compound  symmetry  theory  V/N [A^3/atom]
La2AsSe  P4/mmm  LDA  27.3